Calculated properties

At the DFT-HSE06 level, Sc3InAlN5 in I4mm shows a calculated E_gap of 1.4 eV.
At the DD-RSH-CAM+SOC level, Cl5CsK4 in Immm shows a calculated E_gap of 8.7 eV.